Computed values

Crystal; Case; Theory; ²⁷Al nuclear quadrupole coupling constant (NQCC) [MHz]; net spin within the atom's Voronoi cell [electrons]
corundum (Al₂O₃); carbon substituting for aluminum paired with a vacant aluminum site, charge +3, spin 5/2, about C1 symmetry, nucleus: Al with 6 O at 1.83 to 2.00 Å, 1.98 Å from the atom with the most spin; DD-PBE0 on HSE06 geometries; 5.79; -0.016